Computed values

YNiMnZn (R3m) / DFT (r2SCAN) / E_f -0.2 eV per atom
SrHSBr (P63mc) / DFT (r2SCAN) / E_f -1.6 eV per atom
YRh₄P₃ (P4/mmm) / DFT (r2SCAN) / E_f -1.1 eV per atom
V₄In₂CO (P3̄m1) / DFT (r2SCAN) / E_f -0.7 eV per atom
LiAuH₂ (R3̄m) / DFT (PBEsol) / E_f -0.3 eV per atom
HfSnPtS₆ (P3m1) / hybrid DFT (HSE06) (remark: doubtful: it includes the strain energy of another functional's geometry) / E_f -0.9 eV per atom
Ta2WMo (P4/mmm) / rMS-RPBEl / E_f -0.1 eV per atom
V₄Se₄BrCl₃ (Cm) / r2SCAN+D3(BJ) / E_f -1.3 eV per atom